Calculated properties

HISS + transition-state theory with a kT/h prefactor run on O vacancy near the interface of SiO2 on both polar faces of 4H-SiC, 1.2 Å into the amorphous SiO2 from interface 2, the C face, (000-1), of 4H-SiC against SiO2, total charge 0, reaction: among the atoms of Si-Si + H2, a step that breaks H-H and forms Si-H and Si-H (remark: one path at one site in one model; a more direct path may be much lower; not checked against measurements) finished: log10 of the ZPE-corrected forward rate constant in s⁻¹ at 125 °C = 1.9, log10 of the ZPE-corrected forward rate constant in s⁻¹ at 400 °C = 6.7, base-10 logarithm of the reverse rate constant (s⁻¹) including zero-point energy at 125 °C = -25.2, base-10 logarithm of the reverse rate constant (s⁻¹) including zero-point energy at 400 °C = -9.4